DFT results

When BiSbTe3 (space group No. 26) is calculated with PET-OMAD-S+D3(BJ) (machine-learned potential), the lowest ω_opt(Γ) (< 0 if imaginary) is 22.10 cm-1.

When In2ScAlO6 (space group No. 123) is calculated with MACE-MPA-0 (machine-learned potential), the lowest ω_opt(Γ) (< 0 if imaginary) is -336.8 cm-1.